{"formula": "rhombohedral ZnSiN2", "sg": "R3m", "xc": "PET-OMat-S (machine-learned potential)", "elastic stiffness c44 [GPa]": 78.16}
{"formula": "trigonal SnSiC2", "sg": "P3m1", "xc": "MACE-MPA-0 (machine-learned potential)", "elastic stiffness c44 [GPa]": 63.66}
{"formula": "HfTi4NbC6", "sg": "P3m1", "xc": "PET-MAD-S 1.6 (machine-learned potential)", "elastic stiffness c44 [GPa]": 189.6, "Hill-averaged Poisson ratio": 0.206, "longitudinal acoustic velocity (polycrystalline average) [km s⁻¹]": 8.402, "transverse sound velocity vt of the polycrystalline aggregate [km s⁻¹]": 5.112, "Debye temperature from elastic constants [K]": 761.2}
{"formula": "osbornite (TiN)", "experimental value": "C44 = 170 GPa (cubic), Poisson's ratio = 0.25, longitudinal speed of sound = 9.4 km/s (Brillouin scattering), transverse speed of sound = 5.72 km/s (Brillouin scattering), Debye temperature = 636 K (B1, calorimetric, computed per mole of metal atoms, not per mole of all atoms, low-temperature specific heat)", "xc": "LDA", "elastic stiffness c44 [GPa]": 183.0, "Hill-averaged Poisson ratio": 0.227, "longitudinal acoustic velocity (polycrystalline average) [km s⁻¹]": 10.43, "transverse sound velocity vt of the polycrystalline aggregate [km s⁻¹]": 6.200, "Debye temperature from elastic constants [K]": 979.9}
{"formula": "TiCoRu3Si10", "sg": "R3m", "xc": "PET-OMat-S (machine-learned potential)", "elastic stiffness c44 [GPa]": 86.96, "Hill-averaged Poisson ratio": 0.354, "longitudinal acoustic velocity (polycrystalline average) [km s⁻¹]": 6.444, "transverse sound velocity vt of the polycrystalline aggregate [km s⁻¹]": 3.060, "Debye temperature from elastic constants [K]": 415.4}
{"formula": "β-Sn3N4", "sg": "P63/m", "experimental value": "Sn3N4 (γ, spinel, Fd-3m): Vickers hardness = 11 GPa", "xc": "PBE+D3(BJ)", "elastic stiffness c44 [GPa]": 36.82, "Hill-averaged Poisson ratio": 0.376, "theoretical Vickers hardness (Hv, empirical model) [GPa]": 4.336, "longitudinal acoustic velocity (polycrystalline average) [km s⁻¹]": 5.006, "transverse sound velocity vt of the polycrystalline aggregate [km s⁻¹]": 2.231, "Debye temperature from elastic constants [K]": 291.8}
{"formula": "K2CdZnSb2", "sg": "P-6m2", "xc": "PET-MAD-S 1.6 (machine-learned potential)", "elastic stiffness c44 [GPa]": 12.94, "Hill-averaged Poisson ratio": 0.205, "longitudinal acoustic velocity (polycrystalline average) [km s⁻¹]": 3.426, "transverse sound velocity vt of the polycrystalline aggregate [km s⁻¹]": 2.088, "Debye temperature from elastic constants [K]": 214.5}
{"formula": "Mn3Co2Ni", "sg": "P4/mmm", "xc": "SevenNet-l3i5 (machine-learned potential)", "elastic stiffness c44 [GPa]": 121.1}